Calculated properties

- orthorhombic Cd2K (Imma): r2SCAN meta-GGA volumetric mass density 4.70 g/cm^3, energy relative to competing phases 18 meV/atom, cohesive energy (E_coh) 1.09 eV per atom, electronic DOS g(EF) 0.60 per eV per atom
- tetragonal ZnCdRh (P4/mmm): r2SCAN meta-GGA volumetric mass density 8.35 g/cm^3, energy relative to competing phases 81 meV/atom, cohesive energy (E_coh) 2.91 eV per atom, electronic DOS g(EF) 0.28 per eV per atom
- rhombohedral Au2Mg2Sr3Te2 (R-3m): r2SCAN+rVV10 volumetric mass density 5.76 g/cm^3, energy relative to competing phases 106 meV/atom, cohesive energy (E_coh) 3.61 eV per atom, electronic DOS g(EF) 0.12 per eV per atom
- tetragonal SnSe2 (P4_2/nmc): r2SCAN+rVV10 volumetric mass density 5.22 g/cm^3, energy relative to competing phases 68 meV/atom, cohesive energy (E_coh) 3.33 eV per atom; vs experiment: SnSe2 (P-3m1): cohesive energy = 3.03 eV per atom (heats of formation); SnSe2 (trigonal, P-3m1): density = 6.01 g/cm³
- BiTe (P-3m1): r2SCAN meta-GGA volumetric mass density 7.71 g/cm^3, energy relative to competing phases 3 meV/atom, cohesive energy (E_coh) 2.50 eV per atom, electronic DOS g(EF) 0.02 per eV per atom; vs experiment: density = 8.16 g/cm³ (tsumoite, hexagonal)
- tetragonal Nb3NaO4 (P-4m2): r2SCAN meta-GGA volumetric mass density 6.89 g/cm^3, energy relative to competing phases 573 meV/atom, cohesive energy (E_coh) 5.74 eV per atom, electronic DOS g(EF) 0.42 per eV per atom
- tetragonal Pd3SrAs (P4mm): r2SCAN meta-GGA volumetric mass density 7.96 g/cm^3, energy relative to competing phases -41 meV/atom, electronic DOS g(EF) 0.36 per eV per atom
- LiBF4 (P3121): r2SCAN meta-GGA volumetric mass density 2.13 g/cm^3, energy relative to competing phases 5 meV/atom, cohesive energy (E_coh) 5.05 eV per atom; vs experiment: density = 1.967 g/cm³
- ReOs3 (P63/mmc): r2SCAN meta-GGA volumetric mass density 22.20 g/cm^3, energy relative to competing phases -26 meV/atom, cohesive energy (E_coh) 8.07 eV per atom, electronic DOS g(EF) 0.55 per eV per atom
- Cd7Se6Br2 (P-4m2): r2SCAN+D4 volumetric mass density 5.32 g/cm^3, energy relative to competing phases 17 meV/atom
- orthorhombic SiH2 (Pnma): r2SCAN+rVV10 volumetric mass density 1.29 g/cm^3, energy relative to competing phases 33 meV/atom, cohesive energy (E_coh) 3.13 eV per atom
- rhombohedral CaCl2 (R-3m): r2SCAN+rVV10 volumetric mass density 2.25 g/cm^3, energy relative to competing phases 27 meV/atom, cohesive energy (E_coh) 4.39 eV per atom; vs experiment: CaCl2 (Pnnm): cohesive energy = 4.23 eV per atom; CaCl2 (hydrophilite, Pnnm): density = 2.2 g/cm³ (X-ray)